First-principles data

Task: estimate the rev-vdW-DF2 result for SiH3SiH2 adsorbed on Si-terminated Mo3Si(110) precovered with 17.7 F per nm² (1.35 nm² cell) (remark: this method missed its lab check on clean surfaces; the surface itself rearranges; the layer rearranges into a higher form than its reference, and a lower one may exist; an adsorbed state may be short-lived; an adsorbate has partly split).
Answer: ΔE_ads relative to the clean surface (positive = weaker adsorption) 3.39 eV

Q: What does r2SCAN+rVV10//rev-vdW-DF2 give for H₂O(ad) on an Ir(211) slab preloaded with 1.6 acac ligands per nm² (1.82 nm² cell, acac: acetylacetonate) (remark: the same calculation in rev-vdW-DF2 missed its lab check on clean surfaces; the layer rearranges into a lower form than its reference; the search may have missed a lower arrangement of the layer; the clean surface's cell may differ in width)?
A: The ΔE_ads relative to the clean surface (positive = weaker adsorption) is -0.10 eV.

Q: What does rev-vdW-DF2 give for SiH₃SiH₂ adsorbed on the Mo(321) surface precovered with 5.4 × 10^14 Si atoms/cm² (slab cell with a surface area of 1.11 nm²) (remark: this method missed its lab check on clean surfaces; a bond is so stretched that an adsorbate may be little more than its pieces; an adsorbate has partly split; an adsorbed state may be short-lived; the clean surface was searched harder than the layer)?
A: The ΔE_ads relative to the clean surface (positive = weaker adsorption) is 0.44 eV.

Q: What does r2SCAN+rVV10//rev-vdW-DF2 give for Rh(CH2CHCH2)3 adsorbed on Rh(111) precovered with 5.1 O per nm² (1.57 nm² cell) (remark: the same calculation in rev-vdW-DF2 missed its lab check on clean surfaces; an adsorbed state may be short-lived; it may split as it lands; the slab's lower magnetic state isn't used; it binds differently on the clean surface)?
A: The ΔE_ads relative to the clean surface (positive = weaker adsorption) is 0.57 eV.

Q: What does rev-vdW-DF2 give for Cu(acac)2 adsorbed on Al-terminated θ-CuAl2(001) precovered with 1.6 acac per nm² (1.83 nm² cell, acac: acetylacetonate) (remark: this method missed its lab check on clean surfaces; the surface itself rearranges; the layer rearranges into a higher form than its reference, and a lower one may exist; an adsorbed state may be short-lived; it may split as it lands; the clean surface was searched harder than the layer)?
A: The ΔE_ads relative to the clean surface (positive = weaker adsorption) is 0.52 eV.

Task: estimate the rev-vdW-DF2 result for OOH adsorbed on Ru(0001) precovered with 5.9 Cl per nm² (1.02 nm² cell) (remark: this method missed its lab check on clean surfaces; an adsorbed state may be short-lived; a bond is so stretched that an adsorbate may be little more than its pieces; includes a transfer of charge that depends on the cell, and is probably overstated).
Answer: ΔE_ads relative to the clean surface (positive = weaker adsorption) 0.53 eV

Q: What does rev-vdW-DF2 give for SiH₃Cl on Si-terminated NiSi₂(111) with 15.6 Ni atoms per nm² preadsorbed (slab cell with a surface area of 1.15 nm²) (remark: this method missed its lab check on clean surfaces; it binds differently on the clean surface)?
A: The ΔE_ads relative to the clean surface (positive = weaker adsorption) is -1.51 eV.

Task: estimate the RPBE//rev-vdW-DF2 result for SiH3Cl adsorbed on Ni/Si-terminated NiSi(111) precovered with 7.8 Ni per nm² (1.16 nm² cell) (remark: the same calculation in rev-vdW-DF2 missed its lab check on clean surfaces; an adsorbed state may be short-lived; it may split as it lands; it binds differently on the clean surface).
Answer: ΔE_ads relative to the clean surface (positive = weaker adsorption) -0.72 eV

Task: estimate the optB88-vdW//rev-vdW-DF2 result for Al(C2H5)3 adsorbed on Al-terminated Al3Ta(110) precovered with 5.7 Br per nm² (1.4 nm² cell) (remark: the same calculation in rev-vdW-DF2 missed its lab check on clean surfaces; an adsorbed state may be short-lived; it may split as it lands; it binds differently on the clean surface).
Answer: ΔE_ads relative to the clean surface (positive = weaker adsorption) 0.01 eV

Task: estimate the RPBE//rev-vdW-DF2 result for H₂ on the Al/Sc-terminated (111) surface of Al₃Sc at an initial N(CH₃)₂ coverage of 4.3 nm⁻² (slab cell with a surface area of 1.16 nm²) (remark: the same calculation in rev-vdW-DF2 missed its lab check on clean surfaces; it binds differently on the clean surface).
Answer: ΔE_ads relative to the clean surface (positive = weaker adsorption) 0.00 eV

Q: What does optB88-vdW//rev-vdW-DF2 give for SiH3SiH2SiH2 adsorbed on Co/Si-terminated CoSi(100) precovered with 2.6 acac per nm² (1.56 nm² cell, acac: acetylacetonate) (remark: the same calculation in rev-vdW-DF2 missed its lab check on clean surfaces; an adsorbate has partly split; an adsorbed state may be short-lived; the clean surface was searched harder than the layer; the clean surface's cell may differ in width)?
A: The ΔE_ads relative to the clean surface (positive = weaker adsorption) is 2.08 eV.

Task: estimate the RPBE//rev-vdW-DF2 result for AlCl₃ adsorbed at 2.5 acac nm⁻² precoverage on the Al-terminated RuAl(100) surface (1.61 nm² cell, acac: acetylacetonate) (remark: the same calculation in rev-vdW-DF2 missed its lab check on clean surfaces; the clean surface's cell may differ in width; it binds differently on the clean surface).
Answer: ΔE_ads relative to the clean surface (positive = weaker adsorption) 0.99 eV